Calculated properties

At the r²SCAN level, forsterite (magnesium orthosilicate) shows a r2SCAN-calculated ε_inf of 2.72.
According to r²SCAN, NaCdAlF6 in Pnma has a r2SCAN-calculated ε_inf of 2.06.
According to r²SCAN, barium tetratitanate in Pmmn has a r2SCAN-calculated ε_inf of 5.21.
At the r²SCAN level, ZnAlSbTe in R3m shows a r2SCAN-calculated ε_inf of 9.06.
At the r²SCAN level, Sc2OSe2 in C2/m shows a r2SCAN-calculated ε_inf of 6.95.
At the r²SCAN level, cadmium germanium nitride in Pna21 shows a r2SCAN-calculated ε_inf of 6.10.
According to r²SCAN, CaSc2O4 in Pnma has a r2SCAN-calculated ε_inf of 4.21.
According to r²SCAN, scandium pyrogermanate in P21/c has a r2SCAN-calculated ε_inf of 3.63.
At the r²SCAN level, pyrochlore scandium disilicate in Fd-3m shows a r2SCAN-calculated ε_inf of 4.11.
At the r²SCAN level, Cu2GaAlSe4 in I-4 shows a r2SCAN-calculated ε_inf of 8.09. When CuAl0.5Ga0.5Se2 (alloy, I-42d) is measured, the electronic permittivity is 6.48 (single crystal, in the basal plane, from reflectivity at 3000-4000 cm-1, infrared reflectivity).
At the r²SCAN level, Ca2NI in P63/mmc shows a r2SCAN-calculated ε_inf of 5.20.
According to r²SCAN, CuBe2GaS4 in I-42m has a r2SCAN-calculated ε_inf of 5.99.